bare Ru(0001), reaction HfCp(NMe2)3 → Hf(C5H5)(NMe2)2* + NMe2* (HfCp(NMe2)3 = (cyclopentadienyl)tris(dimethylamido)hafnium) at a full inhibitor layer of pivalic acid (bound by tBuCOOH → C5H9O2* + ½ H2; 3.8 per nm²), less one molecule per cell,, 1.57 nm² cell; r²SCAN+rVV10 (remark: the inhibitors move aside, over an unknown barrier); Bader charge on the reacting Ru atom in the transition state 0.14 e; Bader charge on the reacting Hf atom in the transition state 2.27 e; Bader charge on the reacting N atom in the transition state -1.08 e